Simulation summary

gallium zinc oxide (amorphous, 5 Ga per 1 Zn), O atom (bonded to 2 Ga and 1 Zn; 3.39 Å from the defect) at an O vacancy (charge 0; the missing O was bonded to 3 Ga; nearest metals Ga at 1.5 Å, Ga at 1.7 Å, Ga at 2.4 Å, Ga at 3.1 Å and Ga at 3.4 Å) | r2SCAN meta-GGA (remark: not checked against measurements; a learned potential made the glass; with the core hole its sign may differ) | O 1s BE shift (initial state only) vs. mean O BE of the defect-free film -0.14 eV | change in the atom's initial-state O 1s binding energy on introducing the defect 0.05 eV
amorphous In-Zn oxide (In:Zn = 1:2), O atom (bonded to 1 In and 2 Zn; 2.61 Å from the defect) at interstitial H (charge -1; as H on metal; nearest metals Zn at 1.6 Å, In at 2.2 Å, Zn at 2.4 Å, Zn at 3.1 Å and In at 3.3 Å) | r2SCAN meta-GGA (remark: not checked against measurements; a learned potential made the glass; usually not the lowest form at this charge; without the cell's charged background, about 0.2 eV higher per unit of positive charge; with the core hole its sign may differ) | O 1s BE shift (initial state only) vs. mean O BE of the defect-free film -0.48 eV | change in the atom's initial-state O 1s binding energy on introducing the defect -0.26 eV
gallium zinc oxide (amorphous, 1 Ga per 1 Zn), O atom (bonded to 2 Ga and 1 Zn; 3.49 Å from the defect) at interstitial H (charge +1; as a hydroxyl; nearest metals Ga at 2.4 Å, Ga at 2.5 Å, Zn at 2.8 Å, Zn at 2.8 Å and Ga at 3.0 Å) | r2SCAN meta-GGA (remark: not checked against measurements; a learned potential made the glass; without the cell's charged background, about 0.2 eV higher per unit of positive charge; with the core hole its sign may differ) | O 1s BE shift (initial state only) vs. mean O BE of the defect-free film 0.01 eV | change in the atom's initial-state O 1s binding energy on introducing the defect 0.12 eV
amorphous oxide with a metal composition of In:Ga:Zn = 5:1:6, O atom (bonded to 2 In and 2 Zn; 2.70 Å from the defect) at interstitial H (charge -1; as H on metal; nearest metals Zn at 1.7 Å, Zn at 1.9 Å, In at 2.3 Å, Zn at 2.5 Å and Zn at 3.1 Å) | r2SCAN meta-GGA (remark: not checked against measurements; a learned potential made the glass; usually not the lowest form at this charge; includes a lasting rearrangement of the glass; without the cell's charged background, about 0.2 eV higher per unit of positive charge; with the core hole its sign may differ) | O 1s BE shift (initial state only) vs. mean O BE of the defect-free film 0.01 eV | change in the atom's initial-state O 1s binding energy on introducing the defect 0.17 eV
a-InGaZnO$_{4}$ at a low density of 4.75 g/cm³, O atom (bonded to 1 In and 2 Ga; 2.35 Å from the defect) at an O vacancy holding one H (charge -1; as H on metal; the missing O was bonded to 2 In, 1 Ga and 1 Zn; nearest metals In at 1.7 Å, Ga at 2.0 Å, In at 2.4 Å, Zn at 2.7 Å and Zn at 3.4 Å) | r2SCAN meta-GGA (remark: not checked against measurements; a learned potential made the glass; it may ionize in a larger cell; metals trap two of the electrons, and in HSE06 such forms are almost never as stable as charge +1; without the cell's charged background, about 0.2 eV higher per unit of positive charge; with the core hole its sign may differ) | O 1s BE shift (initial state only) vs. mean O BE of the defect-free film 0.22 eV | change in the atom's initial-state O 1s binding energy on introducing the defect 0.10 eV
amorphous oxide with a metal composition of In:Ga:Zn = 1:1:2, O atom (bonded to 2 In and 2 Zn; 2.89 Å from the defect) at an O vacancy holding two H (charge 0; as two H on metals; the missing O was bonded to 2 In and 2 Zn; nearest metals Zn at 1.8 Å, In at 2.2 Å, In at 2.4 Å, Zn at 2.6 Å and Ga at 3.3 Å) | r2SCAN meta-GGA (remark: not checked against measurements; a learned potential made the glass; with the core hole its sign may differ) | O 1s BE shift (initial state only) vs. mean O BE of the defect-free film -0.10 eV | change in the atom's initial-state O 1s binding energy on introducing the defect -0.06 eV
gallium zinc oxide (amorphous, 2 Ga per 1 Zn), O atom (bonded to 3 Ga; 3.20 Å from the defect) at interstitial H (charge -1; as H on metal; nearest metals Ga at 1.6 Å, Ga at 2.7 Å, Zn at 2.8 Å, Zn at 3.0 Å and Ga at 3.0 Å) | r2SCAN meta-GGA (remark: not checked against measurements; a learned potential made the glass; usually not the lowest form at this charge; includes a lasting rearrangement of the glass; without the cell's charged background, about 0.2 eV higher per unit of positive charge; with the core hole its sign may differ) | O 1s BE shift (initial state only) vs. mean O BE of the defect-free film 0.74 eV | change in the atom's initial-state O 1s binding energy on introducing the defect 0.15 eV
indium gallium oxide (amorphous, 1 In per 5 Ga), O atom (bonded to 2 Ga; 3.01 Å from the defect) at interstitial H (charge -1; as H on metal; nearest metals Ga at 1.9 Å, In at 1.9 Å, Ga at 3.0 Å, Ga at 3.2 Å and Ga at 3.5 Å) | r2SCAN meta-GGA (remark: not checked against measurements; a learned potential made the glass; usually not the lowest form at this charge; without the cell's charged background, about 0.2 eV higher per unit of positive charge; with the core hole its sign may differ) | O 1s BE shift (initial state only) vs. mean O BE of the defect-free film -1.03 eV | change in the atom's initial-state O 1s binding energy on introducing the defect 0.00 eV